Simulation summary

Mg3Zn5S8 (P3m1), P substituting for S (site 5 of 8), 1 in 24 | DFT (r2SCAN) | net spin magnetization integrated over the cell: 1 Bohr magnetons | maximum site-projected spin moment: 0.463 Bohr magnetons
CoPO4 (Pnma), Ni substituting for Co, 25% Ni | r2SCAN+rVV10 (remark: not the ground state) | net spin magnetization integrated over the cell: 13 Bohr magnetons | maximum site-projected spin moment: 3.030 Bohr magnetons